When Li2B2S5 [Cmcm] is calculated with r2SCAN, the electron effective mass along the a axis is 2.3 m_0, the electron effective mass me* along the c direction is 2.5 m_0 and the me* along b is 6.2 m_0. When Cs2KNaH4 [P2/m] is calculated with r2SCAN, the effective electron mass at 3° to the a* axis is 0.44 m_0, the me* along b is 0.45 m_0 and the electron effective mass along a direction 3° from [001] is 0.75 m_0. We ran r2SCAN+rVV10 on C20H16CoN6O10 [No. 2] and found that its effective electron mass at 12° to the [1−10] direction is 18 m_0. We ran r2SCAN on CsRbCdH4 [No. 63] and found that its electron effective mass me* along the c direction is 0.50 m_0, its electron effective mass along the a axis is 0.62 m_0 and its me* along b is 0.71 m_0. We ran r2SCAN on Cs2RbMgH5 [Immm] and found that its electron effective mass along the a axis is 0.47 m_0, its me* along b is 0.52 m_0 and its electron effective mass me* along the c direction is 0.86 m_0. When Pb3O4 [No. 135] is calculated with r2SCAN, the me* in the ab plane is 0.40 m_0 and the electron effective mass me* along the c direction is 0.45 m_0. We ran r2SCAN on La5AgS8 [No. 82] and found that its me* in the ab plane is 0.77 m_0 and its electron effective mass me* along the c direction is 1.6 m_0. When kesterite Cu2ZnGeS4 [I-4] is calculated with r2SCAN, the me* in the ab plane is 0.22 m_0 and the electron effective mass me* along the c direction is 0.21 m_0.